- wurtzite AlN (P63mc), Sc on Al's site next to a vacancy of Al, charge -1, spin 1, about Cs symmetry, nucleus: Al with 4 N at 1.87 to 1.89 Å, 1.89 Å from the atom with the most spin, mean of 2 alike: DFT-HSE06 aluminum-27 nuclear quadrupole coupling eQV_zz/h 3.71 MHz, ηQ 0.80, atomic spin population (Voronoi partitioning) 0.004 electrons, s contribution to the site's PAW-sphere spin magnetisation -0.003 electrons, PAW-sphere p spin population of the atom -0.004 electrons, integrated d spin density inside the atomic PAW sphere 0.005 electrons